compound & symmetry & theory & enthalpy of formation [eV per atom] \\
\hline
Mg3Cd3Bi4 & P-4m2 & r2SCAN & -0.14 \\
Pb2CuMoO6 & P-1 & r2SCAN & -1.53 \\
CaGa2Bi2 & R-3m & r2SCAN & -0.38 \\
LaNi4Si4 & Cmcm & r2SCAN & -0.62 \\